{"formula": "rhombohedral Al4C3", "sg": "R-3m", "xc": "DFT-r2SCAN", "percent change in lattice parameter a per 1% change in volume": 0.33, "% change in c per 1% change in cell volume": 0.35}
{"formula": "orthorhombic Cd2HgS2Se", "sg": "Cmc21", "xc": "DFT-r2SCAN", "n (E ∥ a)": 2.601, "refractive index for polarisation parallel to the b-axis": 2.601, "index of refraction for c-polarized light": 2.622}
{"formula": "orthorhombic FeO5ScSr2", "sg": "Cmc21", "case": "at 300 K", "xc": "r2SCAN+U", "phonon thermal conductivity [W/(m K)]": 4.2, "isotopically pure lattice thermal conductivity [W/(m K)]": 4.2, "polycrystalline lattice thermal conductivity (100 nm grain size) [W/(m K)]": 3.2, "phonon thermal diffusivity [mm²/s]": 1.7, "constant-volume volumetric heat capacity ρc_v [MJ/(m³ K)]": 2.53, "mode-heat-capacity-weighted average anharmonic linewidth as a percentage of frequency": 2.4}
{"formula": "BiSbS3", "sg": "Pnma", "xc": "r2SCAN+rVV10", "remark": "without LO-TO splitting", "highest-frequency Γ mode without LO–TO splitting [cm^-1]": 327}
{"formula": "tetragonal As4BeCdGe2", "sg": "I-4", "xc": "DFT-r2SCAN", "mh* (Fröhlich model) [m_e]": 0.28, "Fröhlich-model mass m* of conduction electrons [m_e]": 0.22}
{"formula": "orthorhombic F5K2Y", "sg": "Pnma", "xc": "DFT-r2SCAN", "root-mean-square displacement of fluorine atoms along a at 298 K [Å]": 0.129, "rms displacement u_rms of F along [010] at T = 298 K [Å]": 0.117, "rms thermal displacement of F atoms parallel to c at 298 K [Å]": 0.122}
{"formula": "orthorhombic InLaS3", "sg": "Pnma", "case": "p-type conduction", "xc": "HSE06 + SOC", "absolute Seebeck coefficient S(T = 600 K) at doping level N = 1e+18 cm⁻³ [μV/K]": 702, "absolute Seebeck coefficient S(T = 600 K) at doping level N = 1e+19 cm⁻³ [μV/K]": 504, "absolute Seebeck coefficient S(T = 600 K) at doping level N = 1e+20 cm⁻³ [μV/K]": 307, "absolute Seebeck coefficient S(T = 600 K) at doping level N = 1e+21 cm⁻³ [μV/K]": 117}
{"formula": "Ga2TeS4", "sg": "I4/m", "case": "holes", "xc": "HSE06 + SOC", "absolute Seebeck coefficient S(T = 900 K) at doping level N = 1e+18 cm⁻³ [μV/K]": 717, "absolute Seebeck coefficient S(T = 900 K) at doping level N = 1e+19 cm⁻³ [μV/K]": 519, "absolute Seebeck coefficient S(T = 900 K) at doping level N = 1e+20 cm⁻³ [μV/K]": 324, "absolute Seebeck coefficient S(T = 900 K) at doping level N = 1e+21 cm⁻³ [μV/K]": 147}
{"formula": "NiCo4VS8", "sg": "R3m", "xc": "r2SCAN+U and HSE06", "remark": "signs depend on the cell's orientation", "piezoelectric stress coefficient e11 [C m⁻²]": -0.38, "piezoelectric stress coefficient e12 [C m⁻²]": -0.27, "piezoelectric stress coefficient e13 [C m⁻²]": 0.20, "piezoelectric stress coefficient e15 [C m⁻²]": -0.12, "piezoelectric stress coefficient e24 [C m⁻²]": -0.14, "piezoelectric stress coefficient e26 [C m⁻²]": -0.36}
{"formula": "cubic MnRh2Se4", "sg": "Fd-3m", "xc": "DFT-r2SCAN", "average on-site force constant of Mn [N/m]": 99, "average on-site force constant of Rh [N/m]": 241, "average on-site force constant of Se [N/m]": 156}
{"formula": "trirutile F6Li2Ti", "case": "at 300 K", "xc": "DFT-r2SCAN", "a-axis κph within one 100 nm crystallite [W/(m K)]": 2.8, "κL ∥ b (within one 100 nm grain) [W/(m K)]": 2.8, "lattice thermal conductivity along the c axis within a single 100 nm grain [W/(m K)]": 2.0}
{"formula": "orthorhombic BaF6PdSr", "sg": "Aea2", "xc": "DFT-r2SCAN", "root-mean-square displacement of barium atoms along a at 298 K [Å]": 0.095, "rms displacement u_rms of Ba along [010] at T = 298 K [Å]": 0.095, "rms thermal displacement of Ba atoms parallel to c at 298 K [Å]": 0.100, "root-mean-square displacement of strontium atoms along a at 298 K [Å]": 0.094, "rms displacement u_rms of Sr along [010] at T = 298 K [Å]": 0.094, "rms thermal displacement of Sr atoms parallel to c at 298 K [Å]": 0.099}